DFT results

Crystal	Case	Method	Remark	¹¹⁵In NQCC (C_Q) [MHz]
amorphous InGaZnO4	In atom (bonded to 6 O; to 5 O without the defect; 3.86 Å from the defect) at interstitial H (charge -1; as H on metal; nearest metals In at 1.7 Å, Ga at 1.9 Å, Ga at 2.9 Å, In at 3.4 Å and In at 3.5 Å)	HSE06 on r2SCAN geometries	such values missed their lab check, which had only other elements; a learned potential made the glass; usually not the lowest form at this charge	-199